- SiCl2F3I (space group Cmce), P = 1 GPa: HSE06+D3(BJ) conduction-band effective mass 1.35 m0
- Hg3STe2 (space group Imm2): DFT-PBEsol cell volume per atom 31.3 Å3/atom
- hexagonal Sb2Te, +3% [11-20]/[1-100] shear strain: vdW-DF-cx density of states within about 0.2 eV of the Fermi energy 0.075 states/eV per atom
- Mg2CdZnS4 (space group P3m1): DFT-PBEsol cell volume per atom 22.2 Å3/atom
- Hf2InTe4 (space group P2/m), uniaxial [010] strain of +1%: SevenNet-l3i5 (machine-learned potential) cell volume per atom 34.9 Å3/atom
- CaIrIn (space group Pnma): DFT-r2SCAN B_0 90 GPa
- Lu2SeO5 (space group Aem2): HSE06+D3(BJ) calculated smallest direct gap 4.542 eV
- AgCu3Zn4 (space group P4/mmm), uniaxial [001] strain of -1.5%: PET-OMat-S (machine-learned potential) cell volume per atom 13.8 Å3/atom
- α-PbO2-type tin dioxide (space group Pbcn): HSE06+BSE R(589 nm) 12.76 %, refractive index at 589 nm 2.111; vs experiment: SnO2 (cassiterite, P42/mnm): refractive index = 2.04 (single crystal, at 589 nm, mean of the principal indices)
- NpAlGa (space group P6/mmm), +3.6% biaxial strain in (0001), no Poisson relaxation: TM (remark: doubtful) total magnetic moment per atom 0.01 μB per atom
- D019 Fe3Ga (space group P63/mmc), -2% uniaxial strain along [0001]: DFT-r2SCAN total magnetic moment per atom 1.77 μB per atom
- La4CuO7 (space group C2/m), +1.6% uniaxial strain along [100]: WC density of states within about 0.4 eV of the Fermi energy 0.065 states/eV per atom